Computed values

| Formula | Symmetry | Functional | Net moment [μB/atom] |
|---|---|---|---|
| orthorhombic Ti₃CrCN | Amm2, no. 38 | DFT-r2SCAN | 0.13 |